DFT results

When monoclinic Y₃AgZn₃ in C2/m is calculated with DFT (r2SCAN), the magnetisation μ0M is 0.077 T and the DOS spin polarization at EF is 9 %.
We ran r²SCAN+U on MgMnV(PO4)2F2 in P1 and found that its Mn quadrupolar coupling magnitude is 22.1 MHz, its highest NQR transition frequency for Mn is 5.89 MHz, its electric field gradient Vzz at V is -8.05 ×10²¹ V/m², its η of the EFG at V is 0.26, its V quadrupolar coupling magnitude is 10.1 MHz and its highest NQR transition frequency for V is 2.15 MHz.
When C16H11N3 in P-1 is calculated with hybrid DFT (HSE06), the calculated Eg (direct) is 2.52 eV and the calculated electronic band gap Eg with SOC included is 2.51 eV.
When tetragonal Hg₂TaBr₅ in I4mm is calculated with r²SCAN+rVV10, the convex hull distance ΔE_hull is 111 meV atom⁻¹, the E_coh is 2.83 eV/atom, the mass density is 6.22 g cm⁻³ and the ΔEf with SOC is -0.659 eV/atom.